| Compound | Symmetry | Functional | Result | measured |
|---|---|---|---|---|
| Cu (copper) | - | DFT-r2SCAN | incompressibility 161 GPa | bulk modulus = 140 GPa (293 K, soft) |
| NaInCl4 | C2/m | PBE+D3(BJ) | average volume per atom 26 Å³ per atom | - |